Simulation summary

crystal	symmetry	system	method	remark	result
4H-carborundum	-	Ir_Si, on the hexagonal site of Si, net spin 1 μB at charge 0 and 2 μB at charge -1	r2SCAN	such barriers missed their lab check, and real ones can be far lower	non-radiative electron-capture barrier by Marcus theory, starting from charge state 0 0.12 eV
α-quartz SiO2	P3221	interstitial Fe, net spin 4 μB at charge 0 and 3 μB at charge -1	DD-r2SCAN	the carrier changes its orbital on the way; one vibration describes it poorly; such barriers missed their lab check, and real ones can be far lower	non-radiative electron-capture barrier by Marcus theory, starting from charge state 0 0.03 eV
monoclinic gallium sesquioxide	-	W_Ga, on the Ga site with 6 O neighbours at a mean 2.00 Å, net spin 1 μB at charge +2 and 2 μB at charge +1	HSE06	the carrier changes its orbital on the way; the host also self-traps holes; such barriers missed their lab check, and real ones can be far lower	nonradiative hole capture barrier in the Marcus approximation, charge state +1 before capture 0.97 eV
baddeleyite-type hafnium(IV) oxide	-	Mn_Hf, net spin 4 μB at charge -1 and 5 μB at charge -2	HISS	other motions may carry the capture; the host also self-traps holes; such barriers missed their lab check, and real ones can be far lower	nonradiative hole capture barrier in the Marcus approximation, charge state -2 before capture 0.37 eV
β-trisilicon tetranitride	P6₃/m, no. 176	Si_N, on the N site with 3 Si neighbours at a mean 1.73 Å, net spin 0 μB at charge +1 and 1 μB at charge 0	r2SCAN	one charge is never the lowest (negative U); other motions may carry the capture; such barriers missed their lab check, and real ones can be far lower	nonradiative hole capture barrier in the Marcus approximation, charge state 0 before capture 0.52 eV
diamond cubic elemental silicon	-	Clᵢ–Sb_Si center, net spin 1 μB at charge +1 and 0 μB at charge 0, in a metastable form at charge 0	DD-r2SCAN	one charge is never the lowest (negative U); the pair isn't bound at some charges; other motions may carry the capture; one vibration describes it poorly; such barriers missed their lab check, and real ones can be far lower	nonradiative hole capture barrier in the Marcus approximation, charge state 0 before capture 0.27 eV